{"formula": "Gd12Co6Pb", "sg": "Im-3", "xc": "r2SCAN", "incompressibility [GPa]": 49}
{"formula": "Sr3RhSn3", "sg": "C2/m", "xc": "r2SCAN", "incompressibility [GPa]": 44}